Within a learned potential, quasi-harmonic to first order, on a structure that the potential relaxed and DFT didn't, Cu3Ge4As7 (C2) is found to have a MLIP-predicted CLTE at T = 300 K, averaged over the three axes of 5.9 ×10⁻⁶ K⁻¹, a mean α_L (ML potential, 300–1000 K) of 6.4 ×10⁻⁶ K⁻¹, a MLIP-predicted mode-averaged Gruneisen parameter at T = 300 K of 0.75 and a thermal pressure coefficient at 300 K from a machine-learning potential of 1.35 MPa/K.